First-principles data

Within HSE06 ΔSCF on r2SCAN geometries, an O atom (neighbours Ga at 1.81 Å (which has 4 O), Ga at 1.89 Å (5 O), Ga at 2.03 Å (5 O); 2.26 Å from the defect) at an O vacancy (charge +2; the missing O was bonded to 3 Ga; nearest metals Ga at 2.2 Å, Ga at 2.5 Å, Ga at 2.6 Å, Ga at 3.1 Å and Zn at 3.1 Å) in amorphous Ga-Zn oxide (Ga:Zn = 5:1) (remark: not checked against measurements; a learned potential made the glass; without the cell's charged background, about 0.2 eV higher per unit of positive charge) is found to have an O 1s binding energy relative to the average for oxygen in the defect-free film of 0.48 eV.
Within HSE06 ΔSCF, an O atom (bonded to 3 Al at 1.73 to 2.00 Å; 2.4 Å from the defect's centre; 2.1 Å into the amorphous Al2O3 from the interface) at Zn on Al's site (charge -1; 0.2 Å into the amorphous InGaZn4O7 from the interface) in a stack of amorphous InGaZn4O7 with an amorphous Al2O3 overlayer (remark: atoms' shifts narrowly missed their lab check; one small model of the interface) is found to have an O 1s BE shift vs. the same atom without the defect of -0.74 eV.
Si on In's site next to Zn on In's site in bixbyite In2O3 [Ia-3] (charge 0, on the In site with 6 O at 2.13 to 2.23 Å, atom: O with 1 Si at 1.65 Å and 2 In at 2.33 Å, 1.7 Å from the defect) was studied in HSE06 ΔSCF on r2SCAN geometries (remark: such values missed their lab check), where its O 1s binding energy shift with respect to the pristine bulk equals 0.13 eV.
Within LAK ΔSCF on r2SCAN geometries, an O atom (neighbours Zn at 1.95 Å (which has 4 O), Zn at 1.99 Å (3 O), In at 2.11 Å (5 O), In at 2.34 Å (6 O); 2.7 Å from the defect) at an O vacancy holding two H (charge 0; as two H on metals; the missing O was bonded to 1 In and 3 Zn; nearest metals Zn at 1.9 Å, Zn at 2.0 Å, In at 2.1 Å, Zn at 2.7 Å and Zn at 2.9 Å) in amorphous ternary oxide containing indium and zinc in a mole ratio of 1 to 2 (remark: not checked against measurements; a learned potential made the glass) is found to have an O 1s binding energy relative to the average for oxygen in the defect-free film of 0.64 eV.
Within PBEsol ΔSCF on r2SCAN+rVV10 geometries, an O atom (in C2HF3O2; bonded to C, and to Si of the surface) of reacted CF3COOH (turned into C3H4F3O2 (with CH3 from the slab, on Si)) on amorphous SiO2 terminated with 2.1 OSiMe3 and 2.1 OH per nm² (surface coverage 0.69 nm⁻²) (remark: not checked against measurements; one small patch, and a learned potential made the glass; the surface is metastable, as it has a lower form; other products may be lower) is found to have an E_B(O 1s) − E_B(O 1s, O bonded to C in CF3COOH gas) of -2.39 eV.
Within r2SCAN ΔSCF, an O atom (neighbours Ga at 1.83 Å (which has 4 O), Zn at 1.92 Å (4 O), Zn at 1.92 Å (4 O); 3.45 Å from the defect) at an O vacancy (charge +2; the missing O was bonded to 4 Zn; nearest metals Zn at 2.2 Å, Zn at 2.5 Å, Zn at 2.6 Å, Ga at 3.3 Å and Ga at 3.6 Å) in amorphous InGaZnO_x (In/Ga/Zn molar ratio 1/1/2) (remark: not checked against measurements; a learned potential made the glass; without the cell's charged background, about 0.2 eV higher per unit of positive charge) is found to have an O 1s binding energy relative to the average for oxygen in the defect-free film of 0.05 eV.
An O atom (neighbours Zn at 1.95 Å (which has 4 O), Zn at 2.05 Å (5 O), In at 2.14 Å (4 O), In at 2.27 Å (6 O); 1.93 Å from the defect) at an O vacancy (charge +2; the missing O was bonded to 1 In and 3 Zn; nearest metals Zn at 2.3 Å, In at 2.3 Å, Zn at 2.6 Å, Zn at 2.7 Å and Zn at 2.7 Å) in amorphous In-Zn oxide (In:Zn = 1:3) was studied in LAK ΔSCF on r2SCAN geometries (remark: not checked against measurements; a learned potential made the glass; without the cell's charged background, about 0.2 eV higher per unit of positive charge), where its O 1s binding energy relative to the average for oxygen in the defect-free film equals 0.37 eV.
Within HSE06 ΔSCF, an O atom (bonded to 3 Hf at 2.03 to 2.16 Å; 4.6 Å from the defect's centre; 4.4 Å into the amorphous HfO2 from the interface) at a Si dangling bond (backed by three Si) with added O (charge -1; 0.1 Å into the amorphous HfO2 from the interface) in a stack of HfO2-covered Si(001) (remark: atoms' shifts narrowly missed their lab check; one small model of the interface) is found to have an O 1s BE shift vs. the same atom without the defect of -0.49 eV.